First-principles data

At the DFT-PBEsol level, Al at the Ni position (AlNi) in Zr$_{2}$Ni$_{2}$Ag (P4/mbm) (1 of 12 replaced) shows a density of states within about 0.4 eV of the Fermi energy of 0.781 states/eV per atom.

According to GAM, Hf$_{5}$ZrZn$_{2}$P$_{2}$ (Cm) (remark: doubtful: it relaxed to a cell whose proportions differ from the given one's by over 8%) has a density of states within about 0.4 eV of the Fermi energy of 0.645 states/eV per atom and a mixing enthalpy with respect to Cmcm Zr$_{3}$ZnP and Cmcm Hf$_{3}$ZnP of 2.344 meV per atom.

At the DFT-PBEsol level, a neutral missing Cl atom (Va$_{\mathrm{Cl}}$) in K$_{2}$AgVCl$_{6}$ (P$\bar{3}$m1) (periodic cell with 30 atoms) shows a density of states within about 0.4 eV of the Fermi energy of 0.379 states/eV per atom, a spin polarization near E$_{F}$ of 100 %, a total spin moment m$_{s}$ of the cell of 7 μB and a largest local magnetic moment (spin contribution) of 2.054 μB.

At the DFT-HSE06 level, HfTiNi$_{2}$Si$_{2}$ (Amm2) shows a density of states within about 0.4 eV of the Fermi energy of 0.358 states/eV per atom.

At the optB88-vdW level, HfTiS2Se2 (Pm) shows a density of states within about 0.4 eV of the Fermi energy of 0.191 states/eV per atom.

At the DFT-r2SCAN level, a neutral missing Ba atom (VBa) (14-fold site) in Ba$_{4}$BiTeO (P2$_{1}$/m) (periodic cell with 28 atoms) shows a density of states within about 0.4 eV of the Fermi energy of 0.510 states/eV per atom.

According to mBEEF, Lu at the Ta position (LuTa) (site 1 of 2) in 6R-TaS$_{2}$ (1 of 8 replaced) has a density of states within about 0.4 eV of the Fermi energy of 0.433 states/eV per atom.

According to HSEsol, a neutral missing Ga atom (VGa) in Nb$_{4}$NiGa (P4/mcc) (periodic cell with 24 atoms) has a density of states within about 0.4 eV of the Fermi energy of 0.712 states/eV per atom.

According to DFT-HSE06, a neutral missing Ca atom (VCa) (4-fold site) in Sr$_{2}$Ca$_{3}$Zn$_{2}$ (P$\bar{1}$) (periodic cell with 35 atoms) has a density of states within about 0.4 eV of the Fermi energy of 0.871 states/eV per atom.

At the BEEF-vdW level, Ti3In (Fm-3m) shows a density of states within about 0.4 eV of the Fermi energy of 1.299 states/eV per atom, a spin polarization near E$_{F}$ of -12.34 % and a largest local magnetic moment (spin contribution) of 1.075 μB.

At the r2SCAN+SOC level, Zr$_{4}$Sn$_{2}$CN (P$\bar{3}$m1) shows a density of states within about 0.4 eV of the Fermi energy of 0.392 states/eV per atom.

At the DFT-r2SCAN level, MgLaPtGe$_{2}$ (I$\bar{4}$m2) shows a density of states within about 0.4 eV of the Fermi energy of 0.248 states/eV per atom.

According to HSE12s, a neutral Ge-on-Al antisite in Co2Al2Ge (P-3m1) (30-atom cell) has a density of states within about 0.4 eV of the Fermi energy of 0.388 states/eV per atom.

According to DFT (LDA), a neutral U interstitial (U$_{\mathrm{i}}$) in L12 UAl$_{3}$ (periodic cell with 32 atoms) has a density of states within about 0.4 eV of the Fermi energy of 1.528 states/eV per atom, a total spin moment m$_{s}$ of the cell of 0.011 μB and a largest local magnetic moment (spin contribution) of 1.876 μB.

At the r2SCAN+SOC level, TaPd$_{6}$Zn (P4/mmm) shows a density of states within about 0.4 eV of the Fermi energy of 0.452 states/eV per atom.

At the r2SCAN+SOC level, WMoRu6 (P-3m1) shows a density of states within about 0.4 eV of the Fermi energy of 0.971 states/eV per atom.

At the DFT-HSE06 level, vanadium at the Ge position in Ti$_{4}$Co$_{7}$Ge$_{6}$ (Im$\bar{3}$m) (1 of 12 replaced) shows a density of states within about 0.4 eV of the Fermi energy of 0.304 states/eV per atom.

According to DFT-HSE06, Y at the Pt position (YPt) in NiAs-type PtSn (P6$_{3}$/mmc) (1 of 16 replaced) has a density of states within about 0.4 eV of the Fermi energy of 0.342 states/eV per atom.

According to DFT-r2SCAN, Ca3Pt7Zn2 (C2/m) has a density of states within about 0.4 eV of the Fermi energy of 0.471 states/eV per atom.

At the DFT-PBEsol level, a neutral Fe vacancy (site 3 of 3) in Fe5Pt3 (Cmmm) (32-atom cell) shows a density of states within about 0.4 eV of the Fermi energy of 1.011 states/eV per atom, a spin polarization near E$_{F}$ of -33.42 %, a total spin moment m$_{s}$ of the cell of 56.25 μB and a largest local magnetic moment (spin contribution) of 2.846 μB.

At the HISS level, a neutral missing Sr atom (VSr) in SrPd$_{2}$Bi (R$\bar{3}$m) (periodic cell with 32 atoms) shows a density of states within about 0.4 eV of the Fermi energy of 0.387 states/eV per atom.

At the rev-vdW-DF2 level, Al at the Si position (AlSi) (site 5 of 5) in TiW$_{4}$Si$_{10}$ (I4/mmm) (Al doping level: 10%) shows a density of states within about 0.4 eV of the Fermi energy of 0.300 states/eV per atom.

At the DFT (LDA) level, Bi at the Si position (BiSi) in A15 Nb$_{3}$Si (Pm$\bar{3}$n) (Bi doping level: 25%) shows a density of states within about 0.4 eV of the Fermi energy of 1.030 states/eV per atom.

At the rVV10 level, vanadium at the Ta position (site 2 of 2) in Ta$_{2}$W$_{3}$S$_{8}$Se$_{2}$ (P1) (1 of 4 replaced) shows a density of states within about 0.4 eV of the Fermi energy of 0.307 states/eV per atom.

At the r2SCAN+SOC level, Cl substituting for Te (site 1 of 3) in Zr5Te6 (P-3m1) (1 in 18) shows a density of states within about 0.4 eV of the Fermi energy of 0.563 states/eV per atom.

At the DFT-HSE06 level, Zr at the Al position (ZrAl) (6-fold site) in δ-Al$_{3}$Ni$_{2}$ (1 of 18 replaced) shows a density of states within about 0.4 eV of the Fermi energy of 0.245 states/eV per atom.

According to HSE03, Sc$_{8}$Sn$_{3}$GeN$_{2}$ (Amm2) has a density of states within about 0.4 eV of the Fermi energy of 0.601 states/eV per atom.

At the DFT (LDA) level, Nb$_{2}$W$_{2}$CN$_{3}$ (P3m1) shows a density of states within about 0.4 eV of the Fermi energy of 0.270 states/eV per atom.

According to DFT (LDA), Ni$_{3}$GaC (R$\bar{3}$m) has a density of states within about 0.4 eV of the Fermi energy of 0.528 states/eV per atom.

According to HISS+SOC, Ge at the Al position (GeAl) (next to 2 Ag and 10 Al) in Ag$_{5}$Al$_{6}$ (C2/m) (1 of 18 replaced) has a density of states within about 0.4 eV of the Fermi energy of 0.240 states/eV per atom.

According to DFT-r2SCAN, Si at the Ge position (SiGe) in Zr$_{3}$RuAl$_{3}$Ge$_{2}$ (P31m) (1 of 6 replaced) has a density of states within about 0.4 eV of the Fermi energy of 0.502 states/eV per atom.

According to DFT-HSE06, C substituting for N (next to 3 Sc and 3 Zr) in Sc3Zr5N8 (R-3m) (1 in 16) has a density of states within about 0.4 eV of the Fermi energy of 0.208 states/eV per atom.